According to r2SCAN meta-GGA, tetragonal Hf₄Rh₃Zn [I4/mmm] has a volume of 17.6 Å³ per atom.
According to r2SCAN meta-GGA, orthorhombic EuPtCd [Pnma] has a volume of 23.1 Å³ per atom.
According to r2SCAN+rVV10, orthorhombic Fr₂SiSb₂ [Ibam] has a volume of 43.7 Å³ per atom.
According to r2SCAN meta-GGA, orthorhombic SmPtAl [Pnma] has a volume of 20.3 Å³ per atom.
According to r2SCAN meta-GGA, monoclinic Y₃NiAu [C2/m] has a volume of 24.3 Å³ per atom.
According to r2SCAN meta-GGA, MnFe7 [I4/mmm] has a volume of 12.2 Å³ per atom.
At the r2SCAN+U level, ilmenite-type NiMnO3 [R-3] shows a volume of 9.5 Å³ per atom.
At the r2SCAN meta-GGA level, tetragonal Rb₂KMg₂F₇ [I4/mmm] shows a volume of 14.7 Å³ per atom.
According to r2SCAN meta-GGA, ZrTaC [Pmmn] has a volume of 15.6 Å³ per atom.
At the r2SCAN meta-GGA level, tetragonal Ni₃Ir [I4/mmm] shows a volume of 11.6 Å³ per atom.
According to r2SCAN+rVV10, orthorhombic GaSbS [Cmc2₁] has a volume of 25.4 Å³ per atom.
According to r2SCAN meta-GGA, orthorhombic ZrRhSi₃ [Cmmm] has a volume of 16.3 Å³ per atom.
According to r2SCAN meta-GGA, tetragonal Ru₂AlGe [P4/mmm] has a volume of 13.3 Å³ per atom.
According to r2SCAN+rVV10, triclinic C₁₃H₁₃AgN₄O₄S [P1̄] has a volume of 9.8 Å³ per atom.
According to r2SCAN meta-GGA, La2ScRhO6 [P21/c] has a volume of 12.8 Å³ per atom.
At the r2SCAN meta-GGA level, hexagonal Sc₆WSb₂ [P6̄2m] shows a volume of 22.9 Å³ per atom.